PBEsol run on monoclinic Cs3KRb2Au3Cl3 (Cm, no. 8) finished: shear modulus (Hill average) = 5.96 GPa, Young's modulus (Hill average) = 15.50 GPa, highest zone-centre vibration of the computed cell = 117.6 cm⁻¹, energy of mixing from CsRbAuCl and CsKAuCl in the R3m structure = 0.657 meV/atom, Poisson's ratio (Hill average) = 0.300, longitudinal speed of sound in a polycrystal = 2.135 km/s
LDA run on trigonal PbZnTe2 (P3m1, no. 156) finished: shear modulus (Hill average) = 12.51 GPa, Young's modulus (Hill average) = 32.54 GPa, elastic constant C11 = 65.19 GPa, elastic constant C12 = 27.63 GPa, elastic constant C13 = 14.05 GPa, elastic constant C33 = 29.22 GPa
PBEsol run on B1 CaSe finished: shear modulus (Hill average) = 34.83 GPa, Young's modulus (Hill average) = 85.48 GPa, elastic constant C11 = 118.7 GPa, elastic constant C12 = 18.96 GPa, elastic constant C44 = 27.31 GPa, highest zone-centre vibration of the computed cell = 198.4 cm⁻¹
PET-MAD-S 1.6 (machine-learned potential) run on tetragonal MgHg3S4 (P-4m2, no. 115) finished: shear modulus (Hill average) = 14.14 GPa, Young's modulus (Hill average) = 39.10 GPa, elastic constant C11 = 79.75 GPa, elastic constant C12 = 37.00 GPa, elastic constant C13 = 50.50 GPa, elastic constant C33 = 63.24 GPa
MACE-MPA-0 (machine-learned potential) run on tetragonal ScPt2Zn (I4/mmm, no. 139) finished: shear modulus (Hill average) = 58.94 GPa, Young's modulus (Hill average) = 158.1 GPa, elastic constant C11 = 215.3 GPa, elastic constant C12 = 119.1 GPa, elastic constant C13 = 147.7 GPa, elastic constant C33 = 243.3 GPa
PET-OMAD-S (machine-learned potential) run on orthorhombic Pt2SO (Fmmm, no. 69) finished: shear modulus (Hill average) = 31.39 GPa, Young's modulus (Hill average) = 87.96 GPa, highest zone-centre vibration of the computed cell = 524.7 cm⁻¹, energy of mixing from PtS and PtO in the P42/mmc structure = 63.20 meV/atom, Poisson's ratio (Hill average) = 0.401, longitudinal speed of sound in a polycrystal = 3.985 km/s
PET-OMAD-S (machine-learned potential) run on PdCuMg2 (P4/mmm) finished: shear modulus (Hill average) = 30.15 GPa, Young's modulus (Hill average) = 80.80 GPa, elastic constant C11 = 146.8 GPa, elastic constant C12 = 26.57 GPa, elastic constant C13 = 78.27 GPa, elastic constant C33 = 97.80 GPa
PBEsol run on monoclinic CdHg2ZnTe2S2 (Cm, no. 8) finished: shear modulus (Hill average) = 16.91 GPa, Young's modulus (Hill average) = 45.71 GPa, highest zone-centre vibration of the computed cell = 276.8 cm⁻¹, energy of mixing from CdHg2ZnTe4 and CdHg2ZnS4 in the Cm structure = 48.02 meV/atom, Poisson's ratio (Hill average) = 0.351, longitudinal speed of sound in a polycrystal = 3.316 km/s
PET-OMAD-S (machine-learned potential) run on tetragonal YAuCuSi2 (I-4m2, no. 119) finished: shear modulus (Hill average) = 57.97 GPa, Young's modulus (Hill average) = 150.0 GPa, elastic constant C11 = 193.5 GPa, elastic constant C12 = 59.21 GPa, elastic constant C13 = 95.16 GPa, elastic constant C33 = 213.5 GPa
SevenNet-0 (machine-learned potential) run on cubic Rh3Sn (Pm-3m, no. 221) finished: shear modulus (Hill average) = 50.88 GPa, Young's modulus (Hill average) = 140.6 GPa, elastic constant C11 = 238.4 GPa, elastic constant C12 = 178.3 GPa, elastic constant C44 = 72.41 GPa, Poisson's ratio (Hill average) = 0.382
PBEsol run on cubic BNbO4 (F-43m, no. 216) finished: shear modulus (Hill average) = 34.88 GPa, Young's modulus (Hill average) = 96.23 GPa, elastic constant C11 = 165.2 GPa, elastic constant C12 = 117.1 GPa, elastic constant C44 = 44.71 GPa
PBEsol run on orthorhombic ZnBiInS4 (Imma, no. 74) finished: shear modulus (Hill average) = 23.93 GPa, Young's modulus (Hill average) = 64.44 GPa, Poisson's ratio (Hill average) = 0.346, longitudinal speed of sound in a polycrystal = 4.351 km/s, transverse speed of sound in a polycrystal = 2.110 km/s